First-principles data

compound & space group & system & method & volume [Å³ per atom] \\
\hline
ordered CdS0.4Se0.4Te0.2 & I-4m2, No. 119 & -4.5% uniaxial strain parallel to [001] & DFT-PBEsol & 28 \\